Cs2Na2OI2 (space group I4/mmm) by PBEsol -> average electron effective mass 0.30 m0